Calculated properties

[PBE+D3] CdZn2O3 in Cm, +1.5% uniaxial strain along [100]: strain energy = 0.790 meV per atom, uniaxial tensile stress (negative in compression) = 1.239 GPa
[PW91] Hg5S3Se2 in R3m, -1% biaxial strain in the (0001) plane: strain energy = 1.316 meV per atom, mean biaxial stress (tension positive) = -0.750 GPa